First-principles data

Calculations on the Pb4S2SeTe(11-20) surface (R3m) (4.4-Å-thick slab) with DFT (PBE) yield a mean distance to the nearest neighbour of 2.804 Å, a distance between the film's outermost nuclei of 2.514 Å and a shortest distance between two atoms of 2.726 Å.

With DFT (PBEsol), we obtain for substitutional O on the P site (O_P) (next to 1 Al and 3 In) in InAl2P2As (P3m1) (substituted fraction x = 1/8) (remark: doubtful) a substitution energy of -1.68 eV.

With r²SCAN+D3(BJ), we obtain for substitutional S on the Sb site (S_Sb) (site 5 of 5) in ordered In0.2Al0.8Sb (Cm) (substituted fraction x = 1/15) (remark: doubtful) a net spin moment of the cell of 0.122 μB and a largest spin moment on one atom of 0.027 μB.

Calculations on PbHfNP (R3m) with PBE+D3(BJ) yield a formation energy of -0.62 eV per atom.